DFT results

With HSE, we obtain for intermetallic BaScAl [I4/mmm] an E_form of -0.21 eV per atom.
With DFT-LDA, we obtain for pyrochlore indium digermanate an E_form of -1.94 eV per atom.
With SevenNet-0 (machine-learned potential), we obtain for ZnHfO3 (zinc hafnium oxide) [R-3] an E_form of -2.63 eV per atom.
Calculations on FeTeSe [Pmn21] with PET-OMat-S (machine-learned potential) yield an E_form of -0.25 eV per atom.
Calculations on In4AlP4Sb [R3m] with LAK (remark: doubtful: it includes the strain energy of another functional's geometry) yield an E_form of -0.43 eV per atom.
With optPBE-vdW, we obtain for ZrTiTa4Mo6 [C2/m] an E_form of -0.11 eV per atom.
With DFT-LDA, we obtain for YAgSe2 (yttrium silver selenide) [P-3m1] an E_form of -1.21 eV per atom.
Calculations on Lu2Sc3AgSe8 [R3m] with HSE yield an E_form of -1.77 eV per atom.
Calculations on intermetallic TiFe3CoAu [R3m] with r²SCAN+rVV10 (remark: doubtful) yield an E_form of -0.15 eV per atom.
Calculations on intermetallic Y2CoSn3 [Cm] with N12 yield an E_form of -0.65 eV per atom.
With DFT-LDA, we obtain for RbCoSe2 (rubidium cobalt selenide) [I-4m2] an E_form of -0.50 eV per atom.
With r²SCAN+rVV10, we obtain for intermetallic V4Pt [C2/m] an E_form of -0.30 eV per atom.
With WC, we obtain for Ta2WCN2 [Cm] (remark: doubtful: it includes the strain energy of another functional's geometry) an E_form of -0.90 eV per atom.
With MACE-MPA-0 (machine-learned potential), we obtain for HfTiNiSi3 [Amm2] an E_form of -0.55 eV per atom.
Calculations on Tl2AlGaS4 (thallium aluminum gallium sulfide) [I-42m] with GGA-PBEsol yield an E_form of -0.70 eV per atom.
With MACE-MPA-0 (machine-learned potential), we obtain for Cu2AlSi2 (copper aluminum silicide) [P-3m1] an E_form of 0.09 eV per atom.
Calculations on Ca6Al2N (calcium aluminum nitride) [C2/m] with GGA-PBEsol yield an E_form of -0.39 eV per atom.
With HSE, we obtain for MgCo2B2 (magnesium cobalt boride) [I4/mmm] (remark: doubtful: it includes the strain energy of another functional's geometry) an E_form of -0.06 eV per atom.
Calculations on Al4As3Sb [Pmm2] with PET-OMAD-S+D3(BJ) (machine-learned potential) yield an E_form of -0.26 eV per atom.
With r²SCAN+D3(BJ), we obtain for dialuminum triselenide (Al2Se3) [R-3m] an E_form of -0.92 eV per atom. As measured, Al2Se3 (phase not stated) has a formation enthalpy of -135 kcal/mol (298 K).
With GGA-PBEsol, we obtain for MgCd3B8 (magnesium cadmium boride) [P6/mmm] an E_form of 0.35 eV per atom.
Calculations on Ba3SrNi4Si4 (barium strontium nickel silicide) [I4mm] with GGA-PBEsol yield an E_form of -0.53 eV per atom.
Calculations on Cd2Mg4S5O [Cm] with GGA-PBEsol yield an E_form of -1.28 eV per atom.
With PET-OMAD-S (machine-learned potential), we obtain for Al3PNSb [P3m1] an E_form of -0.30 eV per atom.